Simulation summary

Formula  Symmetry  Case  Method  Remark  Result
4H-SiC  -  Si monovacancy neighboring a B substitutional on C (VSi–BC), hexagonal C site plus cubic (k) Si site, M(q = -2) = 1 μ_B, M(q = -3) = 0 μ_B  r2SCAN meta-GGA  the same atoms are lower as another defect; such values missed their lab check  emission width at 0 K (hole capture at charge -3) 0.33 eV
wurtzite AlN  P63mc  Sc on Al's site next to a vacancy of Al, net spin 2 μB at charge +1 and 3 μB at charge 0, in a metastable form at charge 0  HISS  the spin is unsure; may be a broken-symmetry spin state; the pair isn't bound at some charges; such values missed their lab check  emission width at 0 K (hole capture at charge 0) 0.52 eV